With r2SCAN, we obtain for NaFe4N4(01-11) surface [No. 164] a work function of 4.2 eV.
Calculations on Y12FeCo4Pb(110) surface [No. 71] with r2SCAN yield a work function of 3.4 eV.
With HSE06+D3, we obtain for CuPI5 [No. 143] a volume of 36 Å³ per atom.
With r2SCAN+rVV10, we obtain for Cu(OH)Br [No. 92] an energy of formation of -0.7 eV per atom.
Calculations on HgAuTe2 [No. 166] with r2SCAN yield a density of 10.37 g/cm³, an energy above competing phases of 116 meV/atom, a cohesive energy of 2.15 eV/atom and a states at Fermi level of 0.53 per eV per atom.
With r2SCAN, we obtain for Ag3(SeO4)F [No. 215] a density of 6.07 g/cm³, an energy above competing phases of 18 meV/atom and a cohesive energy of 3.24 eV/atom.
Calculations on Ba2NiPdO5 [No. 15] with r2SCAN+U yield a volume of 15 Å³ per atom.
Calculations on Sc2Ge [Cmcm] with r2SCAN yield a density of 4.33 g/cm³, an energy above competing phases of 58 meV/atom, a cohesive energy of 4.74 eV/atom and a states at Fermi level of 0.59 per eV per atom.
Calculations on rock-salt lead selenide(110) surface with r2SCAN yield a surface energy of 0.3 J/m².
Calculations on Ni2TeS2 [No. 147] with r2SCAN+rVV10 yield a net moment of 0.0 μB per atom.
With r2SCAN, we obtain for CaGe2As2 [No. 166] a net moment of 0.0 μB per atom.
With r2SCAN, we obtain for Mn3RhB [No. 221] a volume of 13 Å³ per atom.
With r2SCAN+rVV10, we obtain for ScSbF6 [No. 44] a net moment of 0.0 μB per atom.
Calculations on MnFeAl [No. 107] with r2SCAN yield a volume of 13 Å³ per atom.
Calculations on cobalt diphosphide [No. 61] with r2SCAN yield a net moment of 0.0 μB per atom.
With r2SCAN+rVV10, we obtain for Y2VTe5 [Pbam] a net moment of 0.0 μB per atom.
Calculations on FeNi3Ge3As [No. 6] with r2SCAN yield a largest atomic moment of 1.74 μB, a magnetisation of 0.00 T, a size of the spin polarisation at Fermi level of 0.00 % and a lead of parallel spins over the best other order of -10 meV per magnetic atom.
Calculations on Cs2PtI4Cl2 [P42/mnm] with derived from r2SCAN and from the RPA on the volume (on r2SCAN's orbitals) yield a shrinkage by the RPA of 5.6 %.
With r2SCAN+rVV10, we obtain for Cs4Os2O3Br9 [No. 139] an energy of formation of -1.3 eV per atom.
Calculations on Ti2Nb3C [No. 12] with r2SCAN yield an energy of formation of -0.3 eV per atom.
With r2SCAN+U+rVV10, we obtain for CoSnO4 [No. 63] a volume of 13 Å³ per atom.
With r2SCAN, we obtain for Co3ZnGa3 [No. 62] a largest atomic moment of 1.20 μB, a magnetisation of 0.00 T and a size of the spin polarisation at Fermi level of 0.00 %.
Calculations on MnFeSnSe3 [No. 2] with r2SCAN+rVV10 yield a net moment of 0.0 μB per atom.
With r2SCAN+rVV10, we obtain for Bi2B9SeS8 [No. 164] an energy of formation of -0.4 eV per atom.